First-principles data

Task: estimate the PBEsol result for In4PAsSb2 (space group R3m) (+1.5% shear strain between [1-100] and [0001]).
Answer: average nearest-neighbour interatomic distance 2.669 angstrom, smallest first-neighbour distance of phosphorus 2.544 angstrom and longest center-to-vertex distance in the P coordination polyhedron 2.649 angstrom

Task: estimate the PBE result for Ni3N (space group P6322).
Answer: DOS within ~0.2 eV of E<sub>F</sub> 0.596 states/eV per atom

Q: What does PBE+D3(BJ) give for trigonal Mo<sub>2</sub>S<sub>3</sub>Se (space group P3m1)?
A: The ρ is 5.696 g/cm^3, the average nearest-neighbour interatomic distance is 2.422 angstrom, the unit-cell parameter a is 3.179 angstrom, the unit cell dimension c is 12.23 angstrom and the mean bond length between the Mo site and its 6 nearest neighbours is 2.432 angstrom.

Q: What does GFN1-xTB (tight binding) give for tetragonal Ti<sub>5</sub>SiN<sub>8</sub> (space group I-4) (remark: without LO-TO splitting)?
A: The highest Γ-point phonon frequency is 804 cm-1.

Q: What does optB86b-vdW give for rhombohedral LiAc<sub>4</sub>HgGe<sub>2</sub> (space group R-3m)?
A: The DOS within ~0.2 eV of E<sub>F</sub> is 0.981 states/eV per atom.

Task: estimate the GFN1-xTB (tight binding) result for rhombohedral SiGe (space group R-3m) (+2% isotropic strain within the (10-10) plane).
Answer: minimum optical phonon frequency ω<sub>min</sub> at the Γ point (imaginary modes negative) 74.00 cm-1

Q: What does r2SCAN+rVV10 give for GeSn2SSe2 (space group P3m1) (remark: doubtful: the gap is so narrow that the bands may be inverted)?
A: The average electron effective mass is 0.14 m_e.

Q: What does r2SCAN give for ScCrH2 (space group Pmmm)?
A: The total magnetic moment per atom is 0.6 μ_B/atom.

Q: What does r2SCAN give for cubic Ti<sub>4</sub>CN<sub>3</sub> (space group Pm-3m)?
A: The B<sub>0</sub> is 288 GPa.

Q: What does LDA give for rocksalt ZrN (space group Fm-3m)?
A: The enthalpy of formation is -2.2 eV per atom.
Experiment gives ZrN (Fm-3m) a formation enthalpy of -87 kcal/mol (298 K).

Q: What does PBEsol give for monoclinic CuAl<sub>3</sub> (space group C2/m)?
A: The mean atomic volume is 15 Å3/atom.

Task: estimate the PBEsol result for trigonal Ru<sub>3</sub>Ir (space group P-3m1) (+2% biaxial strain in (11-20), no Poisson relaxation).
Answer: DOS within ~0.2 eV of E<sub>F</sub> 0.872 states/eV per atom, strain energy per atom 27.56 meV per atom and ⟨σ<sub>∥</sub>⟩ (tension positive) 15.76 GPa

Task: estimate the HSE06@PBE result for orthorhombic HfZrO<sub>4</sub> (space group Pmmn) (+2.4% biaxial strain in (001), no Poisson relaxation).
Answer: calculated lowest direct band-gap energy E<sub>dir</sub> 5.968 eV

Q: What does r2SCAN give for rhombohedral SrFe<sub>2</sub>HfO<sub>6</sub> (space group R32) (remark: doubtful: the gap is so narrow that the bands may be crossed or inverted)?
A: The calculated band-gap energy is 0.1 eV.

Q: What does PBE give for a sheet of TaNbMo<sub>2</sub>Se<sub>8</sub> (uniaxial strain ε<sub>yy</sub> = -0.75%, y in-plane and ⊥ shortest lattice vector)?
A: The transverse in-plane strain ε<sub>trans</sub> is 0.174 %.

Task: estimate the PBE result for cubic NiPt (space group Pm-3m).
Answer: mean atomic volume 13 Å3/atom

Q: What does PBE+D3(BJ) give for hexagonal MoSeTe (space group P-6m2)?
A: The enthalpy of formation is -0.5 eV per atom.

Task: estimate the PBEsol result for LuYAl2O6 (space group R32).
Answer: average electron effective mass 1.29 m_e

Q: What does PBE give for tetragonal Pb<sub>2</sub>ZrHfO<sub>6</sub> (space group P4/mmm) (at the lattice parameters of Pb<sub>2</sub>ZrTiO<sub>6</sub>)?
A: The calculated band-gap energy is 2.3 eV.

Task: estimate the PBE+D3(BJ) result for monoclinic W<sub>3</sub>MoTe<sub>8</sub> (space group Pm).
Answer: enthalpy of formation -0.1 eV per atom

Task: estimate the PBE result for orthorhombic W<sub>2</sub>MoS<sub>9</sub> (space group Cmmm) (at 1.5 GPa).
Answer: longest center-to-vertex distance in the S coordination polyhedron 2.350 angstrom and relative volume variation -2.078 %

Q: What does PBE give for trigonal YNdO<sub>3</sub> (space group P3m1) (at 8 GPa)?
A: The mean atomic volume is 14 Å3/atom.

Q: What does AM05 give for orthorhombic ZrTi<sub>4</sub>N<sub>5</sub> (space group Immm) (at 3 GPa)?
A: The mean atomic volume is 10 Å3/atom.

Q: What does PBE give for orthorhombic Hf<sub>3</sub>MoN<sub>4</sub> (space group Pmn2<sub>1</sub>) (+1.6% [001] uniaxial strain)?
A: The DOS within ~0.4 eV of E<sub>F</sub> is 0.388 states/eV per atom.

Q: What does PBE give for orthorhombic W<sub>3</sub>MoO<sub>12</sub> (space group Amm2) (-2.4% [010] uniaxial strain) (remark: doubtful)?
A: The directionally averaged hole effective mass (harmonic mean) is 1.643 m_e.

Q: What does PBE give for alpha-quartz SiO<sub>2</sub> (space group P3<sub>1</sub>21)?
A: The ΔE relative to P6222 is -3.42 meV per atom.

Q: What does PBEsol give for CrSO6 (space group I4/mmm) (at 7.5 GPa) (remark: doubtful)?
A: The calculated band-gap energy is 0.0 eV.

Task: estimate the MACE-MPA-0 (machine-learned potential) result for rhombohedral ZrSi<sub>4</sub>CGe<sub>4</sub> (space group R3m).
Answer: mean atomic volume 20 Å3/atom

Q: What does PBEsol give for monoclinic Ti<sub>4</sub>Nb<sub>4</sub>C<sub>5</sub> (space group Cm) (+1.2% isotropic strain within the (001) plane)?
A: The longest center-to-vertex distance in the Ti coordination polyhedron is 2.163 angstrom and the strain perpendicular to the (001) plane is -0.952 %.

Q: What does PBEsol give for orthorhombic Cu<sub>2</sub>AlGaO<sub>4</sub> (space group Imm2) (+0.5% isotropic strain within the (001) plane)?
A: The strain energy per atom is 0.612 meV per atom and the ⟨σ<sub>∥</sub>⟩ (tension positive) is 2.145 GPa.

Task: estimate the AM05 result for tetragonal Ir<sub>3</sub>Ni<sub>2</sub>Si<sub>10</sub> (space group I4/mmm) (remark: doubtful: it includes the strain energy of another functional's geometry).
Answer: enthalpy of formation -0.5 eV per atom

Task: estimate the rev-vdW-DF2 result for monoclinic Ti<sub>4</sub>GeSi<sub>7</sub> (space group C2) (+1.5% [001] uniaxial strain).
Answer: DOS within ~0.4 eV of E<sub>F</sub> 0.362 states/eV per atom